We ran rev-vdW-DF2 on the elementary step CO$_2$* + * → CO* + O* on Ir(100) (remark: this method missed its lab check) and found that its forward barrier E$_a$,fwd, referenced to the adsorbed reactant is 0.09 eV and its TS energy vs. gas-phase reactant is -0.21 eV. When amorphous BN (sp²-bonded) containing one interstitial Co atom (mean over cells' lowest sites) is calculated with PBEsol on r2SCAN geometries (remark: not checked against measurements; the glass is a bond-switching model; the guest binds to a flaw of the glass in some cells), the trap level E$_t$ − E$_v$ (+/-) is 0.69 eV. We ran PBEsol ΔSCF on HSE06 geometries on a Zr atom (bonded to 6 O at 1.98 to 2.25 Å; 2.5 Å from the defect's centre; 6.5 Å into the orthorhombic Hf0.5Zr0.5O2 from the other interface) at an O vacancy (charge +2; 4.5 Å into the orthorhombic Hf0.5Zr0.5O2 from the interface) in a stack of (100)-oriented orthorhombic Hf$_{0.5}$Zr$_{0.5}$O$_2$ on amorphous SiO$_2$ (remark: atoms' shifts narrowly missed their lab check; one small model of the interface; the alloy is an ordered stand-in; includes a wider rearrangement of the stack) and found that its XPS binding-energy shift of Zr 3d from the same atom's defect-free value is 0.15 eV, its initial-state Zr 3d binding energy shift relative to the same atom in the defect-free structure is 0.12 eV and its Zr 3d chemical shift due to final-state effects, relative to the same atom in the defect-free system is 0.03 eV. When Au on Sr's site in cubic SrTiO3 (Pm-3m) (with the pure elements as reservoirs) is calculated with rev-vdW-DF2 with HSE06 band edges (remark: not checked against measurements), the defect formation energy at mid-gap is 8.51 eV and the defect charge state q (E$_F$ at midgap) is -1 e. We ran HSE06 on r2SCAN geometries on an O atom (bonded to 2 In and 2 Zn; 2.61 Å from the defect) at an O vacancy holding two H (charge 0; as two H on metals; the missing O was bonded to 3 In and 1 Zn; nearest metals In at 2.0 Å, In at 2.1 Å, Zn at 2.5 Å, In at 2.6 Å and Zn at 3.2 Å) in amorphous multicomponent oxide with In, Ga and Zn cations in a mole ratio of 2:1:3 (remark: such values missed their lab check; a learned potential made the glass; the sign means little, as η is near 1) and found that its C_Q(¹⁷O) is 3.17 MHz. We ran HSE06 on r2SCAN geometries on a single Ir atom inserted into an amorphous SiCN:H network with 21 at.% H (Fermi level at mid-gap) (remark: not checked against measurements; the glass is a bond-switching model; the guest binds to a flaw of the glass in some cells) and found that its lowest-energy charge state is 1 e. When an O atom (bonded to 2 Ga and 1 Zn; 3.32 Å from the defect) at an O vacancy (charge +2; the missing O was bonded to 2 Ga and 2 Zn; nearest metals Ga at 2.1 Å, Ga at 2.3 Å, Zn at 2.4 Å, Zn at 2.7 Å and Ga at 3.6 Å) in amorphous Ga-Zn oxide (Ga:Zn = 2:1) is calculated with DFT (r2SCAN) (remark: such values missed their lab check; a learned potential made the glass), the C_Q(¹⁷O) is 4.38 MHz and the asymmetry parameter of the nuclear quadrupole interaction is 0.19. We ran LAK + Landauer transport on fluorite CoSi$_2$ Σ3 (112)[1$\bar{1}$0] symmetric tilt grain boundary with Ti replacing Si (2.89 solute atoms per nm²) (remark: the same calculation in r2SCAN missed its lab check on pure metals' clean boundaries; may not be converged) and found that its segregation-induced change in GB specific resistance is -0.030 fΩ m², its resistance–area product (RA) is 1.77 fΩ m², its mean electron reflectance is 58.8 % and its area-normalized Landauer conductance is 0.3323 ×10¹⁵ S/m². We ran DFT (r2SCAN) on cubic metallic rhodium (Fm$\bar{3}$m) (under a constant hydrostatic pressure of 4 GPa, in tension along [111], other stresses relaxed, stress and strain counted from the hydrostatic state) (remark: run without spin, though a magnetic state lies lower at the highest stress; past the first instability in r2SCAN) and found that its strain enthalpy at 25% tensile strain is 659.7 meV per atom and its strain enthalpy at 27.5% tensile strain is 742.7 meV per atom. When the etch step (*Ge)2(*GeF)SiF + F2(g) → (*Ge)(*GeF)SiF2 + *GeF (F2 breaking the Si-Ge back bond) on (100) surface of Si$_{0.5}$Ge$_{0.5}$ in the 2×1 reconstruction with one F at each end of every dimer (at the Si that starts bonded to F at 1.59, Ge at 2.38, Ge at 2.38 and Ge at 2.46 Å, whose 2.38 Å bond breaks, 1.22 nm² cell) is calculated with r2SCAN+rVV10 (remark: one random arrangement of the alloy), the zero-point energy correction to the reaction energy relative to the separated reactants is 0.06 eV. When La on Hf's site next to Ti on Hf's site in HfZrO4 (Pc) (polar orthorhombic phase, Hf and Zr in alternate (001) planes, charge 0, spin 1/2, about C1 symmetry) is calculated with r2SCAN on HSE06 geometries (remark: a lower, rearranged state exists), the total spin-up minus spin-down population of the Hf atoms is -0.01 electrons, the total spin-up minus spin-down population of the La atoms is 0.01 electrons, the total spin-up minus spin-down population of the O atoms is 1.05 electrons, the total spin-up minus spin-down population of the Ti atoms is -0.03 electrons and the total spin-up minus spin-down population of the Zr atoms is -0.01 electrons. We ran PBEsol ΔSCF on r2SCAN+rVV10 geometries on a surface N atom (bonded to 3 Si, and to Si of the adsorbate; 0.1 Å below the adsorbate-free surface's top heavy atom) beside intact adsorbed SiH(NMe2)3 on bare β-Si3N4(0001) (coverage 0.67 per nm²) (remark: its lab check passed, but had no case like this; the surface is metastable, as it has a lower form; at best metastable, as a reacted form is lower) and found that its N 1s core ionization energy (relative to the vacuum level of the surface with no adsorbate, calibrated using one experimental peak) is 403.57 eV and its XPS chemical shift of N 1s from the substrate component is 0.75 eV.